First-principles data

crystal  system  method  remark  C–H distance between the reacting atoms in the transition state [Å]  H–Ru distance between the reacting atoms in the transition state [Å]  C–Ru distance between the reacting atoms in the transition state [Å]
bare Ru(0001)  reaction RuCpEt(CO)2 → C9H9O2Ru* + H* (by C-H scission; RuCpEt(CO)2 = dicarbonyl(cyclopentadienyl)(ethyl)ruthenium) at a full inhibitor layer of acetylacetone (enol) (bound by Hacac → C5H7O2* + ½ H2; 2.5 per nm²), 1.57 nm² cell  r2SCAN+rVV10  the inhibitors move aside, over an unknown barrier  1.51  2.22  2.33